Compound, Space group, Theory, Remark, Result
SrCo3O6, C2/m, r²SCAN, the magnetic order is undecided, largest atomic magnetic moment 0.25 Bohr magnetons; μ0M 0.10 T; magnitude of the spin polarisation of the Fermi-level density of states 100 %; ferromagnetic stabilization energy relative to the lowest competing magnetic order -1 meV per magnetic atom
ScNi3Si2, C2/m, r²SCAN, -, volumetric mass density 5.90 g/cm3; energy above the convex hull of competing phases 7 meV per atom; cohesion energy 5.31 eV atom⁻¹; density of states at the Fermi level 0.50 per eV per atom